Relaxed structures from a DFT study of the gas-phase ligand exchange Ti(CH3)2Cp2 + Zn(C2H5)2 → Ti(C2H5)(CH3)Cp2 + Zn(C2H5)(CH3)

They can include metastable forms and fragments. Learned potentials proposed many of the starting structures.

A free molecule (13 C, 18 H and 1 Ti atoms, singlet), relaxed in ωB97X-D3(BJ):
32
pbc="F F F"
Ti 0.051 -0.152 -0.276
C -1.598 0.472 0.965
H -2.161 -0.446 1.202
H -2.245 1.048 0.282
C -1.358 1.277 2.243
H -2.287 1.424 2.823
H -0.636 0.789 2.92
H -0.96 2.282 2.03
C -1.33 -0.746 -1.804
H -1.934 -1.608 -1.483
H -0.811 -1.025 -2.738
H -2.017 0.082 -2.037
C -0.342 -2.374 0.561
H -1.36 -2.759 0.565
C 0.58 -2.48 -0.506
H 0.401 -2.976 -1.459
C 1.754 -1.787 -0.138
H 2.647 -1.678 -0.751
C 1.555 -1.25 1.164
H 2.272 -0.66 1.734
C 0.261 -1.625 1.594
H -0.199 -1.36 2.544
C 0.022 2.208 -0.595
H -0.837 2.794 -0.273
C 0.196 1.617 -1.863
H -0.501 1.667 -2.696
C 1.442 0.937 -1.862
H 1.855 0.359 -2.689
C 2.048 1.143 -0.603
H 3.01 0.746 -0.283
C 1.161 1.898 0.194
H 1.32 2.186 1.233

The products' complex (16 C, 26 H, 1 Ti and 1 Zn atoms, singlet), relaxed in ωB97X-D3(BJ):
44
pbc="F F F"
Ti 1.227 0.015 -0.057
C -2.666 2.359 -1.503
H -2.232 2.951 -0.68
H -3.618 2.842 -1.783
H -1.992 2.446 -2.372
C -0.004 -0.428 -1.761
H -0.45 0.483 -2.187
H -0.811 -1.128 -1.491
H 0.585 -0.91 -2.561
C 0.832 -1.932 1.255
H -0.113 -2.062 1.778
C 1.119 -2.363 -0.056
H 0.439 -2.887 -0.723
C 2.456 -1.991 -0.357
H 2.971 -2.163 -1.302
C 3 -1.365 0.788
H 4.007 -0.964 0.879
C 1.99 -1.294 1.771
H 2.084 -0.83 2.753
C 1.627 2.323 0.402
H 1.114 2.808 1.23
C 2.855 1.626 0.477
H 3.46 1.494 1.374
C 3.159 1.137 -0.824
H 4.039 0.563 -1.107
C 2.114 1.527 -1.689
H 2.033 1.28 -2.746
C 1.165 2.252 -0.931
H 0.219 2.646 -1.298
Zn -2.952 0.49 -1
C -0.52 0.559 1.082
H -0.916 1.468 0.605
H -1.233 -0.253 0.863
C -0.451 0.767 2.596
H -1.404 1.144 3.007
H 0.329 1.493 2.884
H -0.225 -0.169 3.132
C -3.64 -1.32 -0.675
H -3.645 -1.835 -1.654
H -4.708 -1.207 -0.409
C -2.952 -2.214 0.364
H -1.895 -2.397 0.107
H -2.961 -1.76 1.369
H -3.434 -3.203 0.453

The reactants' complex (16 C, 26 H, 1 Ti and 1 Zn atoms, singlet), relaxed in ωB97X-D3(BJ):
44
pbc="F F F"
Ti 0.745 -0.351 -1.129
C -1.31 -0.752 -0.665
H -1.78 -1.373 -1.448
H -1.899 0.172 -0.576
H -1.382 -1.313 0.279
C 1.054 0.466 0.831
H 0.497 1.407 0.963
H 2.12 0.69 1.009
H 0.74 -0.25 1.605
C 0.75 -2.684 -0.641
H -0.113 -3.152 -0.172
C 0.959 -2.534 -2.037
H 0.274 -2.849 -2.824
C 2.209 -1.904 -2.224
H 2.658 -1.647 -3.182
C 2.748 -1.611 -0.952
H 3.685 -1.09 -0.755
C 1.853 -2.116 0.028
H 1.996 -2.069 1.105
C -0.395 0.988 -2.745
H -1.413 0.731 -3.034
C -0.026 1.851 -1.689
H -0.708 2.356 -1.008
C 1.386 1.896 -1.629
H 1.977 2.46 -0.909
C 1.894 1.048 -2.638
H 2.947 0.863 -2.846
C 0.787 0.483 -3.331
H 0.838 -0.212 -4.168
Zn -1.719 0.659 2.227
C -1.364 -0.862 3.419
H -0.495 -0.58 4.043
H -2.214 -0.917 4.124
C -1.123 -2.249 2.808
H -0.93 -3.019 3.576
H -0.254 -2.25 2.13
H -1.988 -2.594 2.217
C -2.32 2.342 1.408
H -2.502 2.19 0.33
H -3.317 2.564 1.833
C -1.404 3.558 1.621
H -1.252 3.773 2.692
H -0.399 3.404 1.19
H -1.809 4.478 1.164
